DFT results

CoNiTe4 (space group #12), (010) surface, 3.8 Å slab by PBEsol => work function 4.43 eV
Ga4AlPSb4 (space group R3m), (11-20) surface, 6.4 Å film by HSE06 => ionization potential 5.19 eV
MgGa12 (space group #204), neutral interstitial H, simulation box of 26 atoms by r²SCAN => largest shift of a host atom 0.078 Å
NbWSi2C4 (space group #156), (11-20) surface, 4.7 Å slab by r²SCAN => surface energy 2.07 J/m2
TaW2B4 (space group Immm) by HSE06 => density of states within about 0.4 eV of the Fermi level 0.265 states/eV per atom
Ca2YCu4Ge4 (space group #12), substitutional La on the Ca site, 1-in-6 replacement by PBEsol => density of states within about 0.4 eV of the Fermi level 0.401 states/eV per atom
Ti5Ni4P4 (space group #2), neutral Ti vacancy (4-fold site), simulation box of 26 atoms by PBEsol (remark: doubtful: it relaxed to a cell whose proportions differ from the given one's by over 8%) => density of states within about 0.4 eV of the Fermi level 0.738 states/eV per atom
D03 Fe3Ga (space group #225), substitutional W on the Fe site (next to 4 Fe and 4 Ga), 1-in-24 replacement by r²SCAN => density of states within about 0.4 eV of the Fermi level 0.698 states/eV per atom, spin polarisation near the Fermi level -49.63 %, net spin moment of the cell 58.09 μB, largest spin moment on one atom 2.788 μB
Ti4IrAu (space group #123) by MACE-MPA-0 (machine-learned potential) => volume 16.2 Å³/atom
HfIrRh2 (space group P4/mmm), neutral O interstitial, 32-atom cell, from the pure elements by LDA => formation energy -0.88 eV
RbHgBiBr6 (space group #149) by r2SCAN+SOC (remark: doubtful) => electron effective mass 1.60 m_e
pyrochlore Lu2Ti2O7 by r²SCAN => lattice constant a 10.03 Å, density 7.351 g/cm³, mean distance to the nearest neighbour 2.013 Å, mean distance from Ti to its 6 nearest neighbours 1.954 Å [measured: a = 10.026 Å (X-ray diffraction), density = 7290 kg/m³]